Computed values

Crystal  Symmetry  System  Functional  Remark  Result
clean W(110)  -  reaction BuNH2 → C4H10N* + H* (by C-H scission; BuNH2 = butylamine), 1.13 nm² of surface per supercell  rev-vdW-DF2//r²SCAN+rVV10  r2SCAN+rVV10 missed its lab check on barriers  activation energy from the adsorbed state 0.58 eV; TS energy relative to separated reactants -1.02 eV
gas-phase negative ion formation via e⁻ + SiHFI2 → SiFI2⁻ + H  -  -  ωB97M-V//ωB97X-D3(BJ)  not checked against measurements  Eth (thermochemical, 0 K) 0.51 eV
non-crystalline HfO2 carrying 6.7 OH per nm² of surface  -  F atom (bonded to Hf of the surface) of reacted XeF2 (split into Xe (with no bond to the surface) and 2 × F (on Hf)), adsorbed at a surface density of 0.84 × 10¹⁴ per cm²  r²SCAN ΔSCF on r²SCAN+rVV10 geometries  its lab check passed, but had no case like this; one small patch, and a learned potential made the glass; other products may be lower  F 1s binding energy (referenced to the vacuum level of the adsorbate-free surface, calibrated to one measured line) 687.76 eV
free-standing rutile (P42/mnm) TiO2(100) slab with 5 cation layers  -  no adsorbates  one-shot HSE06 on r²SCAN+rVV10 orbitals and geometries  not checked against measurements; one-shot gaps come out too wide in this compound; the k-mesh can miss a band edge  electron affinity E_vac − EC (bulk EC, avg. of both faces) 4.58 eV
H adatom on clean Ru(0001)  -  adsorbate surface density 0.99 × 10¹⁸ m⁻²  r²SCAN+rVV10  this method missed its lab check  Ead (negative values indicate attraction to the surface) -3.05 eV; adsorption energy E_ads, with ½ E(H2) as the adsorbate reference -0.71 eV
gas-phase reaction NbF4(OEt) → NbF4 + OEt  -  -  a collision-limit estimate on r²SCAN-D4//PBE0-D3(BJ)  not checked against measurements  common logarithm of an upper bound on the high-pressure-limit rate constant in s⁻¹ at 200 °C -22.8; common logarithm of an upper bound on the high-pressure-limit rate constant in s⁻¹ at 300 °C -15.4; common logarithm of an upper bound on the high-pressure-limit rate constant in s⁻¹ at 400 °C -10.2
amorphous In-Ga-Zn-O (In:Ga:Zn = 2:1:1)  -  Ga atom (with a share of the trapped electrons; neighbours O at 1.89, 1.90 and 1.96 Å; nearest metal In at 2.87 Å; 1.43 Å from the defect) at an O vacancy (charge 0; the missing O was bonded to 1 In, 1 Ga and 1 Zn; nearest metals Ga at 1.4 Å, In at 1.8 Å, Zn at 2.0 Å, In at 3.6 Å and In at 3.8 Å)  HSE06 ΔSCF on r²SCAN geometries  not checked against measurements; a learned potential made the glass  Ga 2p XPS binding energy shift vs. the mean over Ga atoms in the defect-free film -0.55 eV
silicon  -  H_{i}, charge 0, spin 1/2, about D3d symmetry, nucleus: H with 2 Si at 1.62 Å, part of the defect, 1.62 Å from the atom with the most spin  hybrid DFT (HSE06)  this charge is never the stable one; probably depends on the cell's size  ¹H A-tensor principal component of least magnitude -21.7 MHz; median-magnitude eigenvalue of A(¹H) -53.6 MHz; ¹H A-tensor principal component of greatest magnitude -53.6 MHz
reaction SiH2I2* → SiH2I* + I* on Si-terminated PtSi(011) (axes b < a < c) precovered with 3.8 CH2CHCH2 per nm²  -  slab area 1.58 × 10⁻¹⁴ cm² per cell  harmonic transition-state theory on optB88-vdW//rev-vdW-DF2  the same calculation in rev-vdW-DF2 missed its lab check on clean surfaces' barriers; the barrier may be too high, as the path starts above the reactants' lowest state  log10 of the forward rate constant in s⁻¹ at 200 °C 3.9; log10 of the forward rate constant in s⁻¹ at 300 °C 5.4; log10 of the forward rate constant in s⁻¹ at 400 °C 6.5; lg(k_rev/s⁻¹) at 300 °C, site-normalised, unit coverages -3.2; log10 of the unblocked reaction probability per gas-surface encounter at 300 °C (no blocking by the layer) -5.6
hexagonal titanium arsenide  P6_3/mmc  r2SCAN-optimized geometry  LAK  -  a-axis ρ₀λ figure of merit in the constant-mean-free-path approximation 21.1 ×10⁻¹⁶ Ω m²; ρ₀λ product along c (constant mean free path approximation) 32.9 ×10⁻¹⁶ Ω m²; ρ0λ from the directionally averaged conductivity in the constant-mean-free-path approximation 24.0 ×10⁻¹⁶ Ω m²
gallium(III) nitride  -  Hf_{Ga}, q = +1, defect density 1×10²⁰ cm⁻³, without phonon-carrier scattering, orientational average  HSE06 (partly with r²SCAN force constants) + T-matrix and Boltzmann transport  the same calculation in r2SCAN missed its lab check on dopants that give free carriers; the defect's scattering is probably a little low; from a small supercell, whose images affect the defect strongly  κ_lat(200 K) 147 W/(m·K); κ_lat(400 K) 86.2 W/(m·K); κ_lat(600 K) 63.0 W/(m·K)
molybdenum disilicide  -  (2 2 -1) surface, C11b structure, unreconstructed, vicinal to (110), second lowest-energy edge termination in PBEsol at midway chemical potentials, whose least coordinated atom is Si with 5 neighbours, stoichiometric  LDA on rescaled PBEsol geometries  not checked against measurements  surface energy γ 2.66 J/m²
vapor-phase SiCl2 insertion into a bond of AlH(CH3)2 producing Al(SiHCl2)(CH3)2  -  -  ωB97X-D3(BJ)  -  reaction entropy ΔSr (298 K, 1 bar) -148.4 J/(mol K); ZPE contribution to the enthalpy of reaction 10.3 kJ mol⁻¹
amorphous Al2O3 surface with an F coverage of 7.2 nm⁻²  -  ligand transfer F* + SiHCl(CH3)2 → Cl* + SiHF(CH3)2, which hands Cl to a top Al atom (originally bonded to 2 O and 2 F), periodic surface cell, 1.11 nm² in area  r²SCAN+rVV10  this method missed its lab check on barriers; one patch of a glass that a learned potential made; the barrier may be largely the molecule's release from another site; the surface is metastable, as it has a lower form  activation barrier relative to the adsorbed state 0.93 eV; TS energy relative to separated reactants 0.05 eV; activation energy of the reverse reaction, measured from the adsorbed products 0.62 eV
dehydrated amorphous SiO2 with strained, exposed Si sites and 1.4 free OH/nm²  -  S atom (bonded to H and C, and to Si of the surface) of intact adsorbed HexSH, adsorbed at a surface density of 0.69 × 10¹⁴ per cm²  r²SCAN ΔSCF on r²SCAN+rVV10 geometries  its lab check passed, but had no case like this; one small patch, and a learned potential made the glass; the surface is metastable, as it has a lower form  S 2p3/2 binding energy (referenced to the vacuum level of the adsorbate-free surface, calibrated to one measured line) 170.76 eV
Si dangling bond back-bonded to three C atoms near the Al2O3/4H-SiC(0001) interface  -  0.8 Å into the 4H-SiC from interface 1, the Si face, (0001), of 4H-SiC against Al2O3, total charge +1, reaction: Si-H → bare Si + H in a nearby bond  DFT (r2SCAN)  one path at one site in one model; the end is hardly a minimum; only H's modes are counted, with one too many at the saddle; the same calculation in HSE06 missed its lab check  ZPE correction to the forward barrier (H) 0.035 eV; ΔE_ZPE‡ (forward, D) 0.025 eV; ΔZPE of the reverse barrier with hydrogen -0.012 eV; zero-point contribution to the barrier of the back reaction with deuterium -0.008 eV; ZPE correction to the reaction energy (H) 0.047 eV; change in reaction energy due to zero-point energy, deuterated 0.033 eV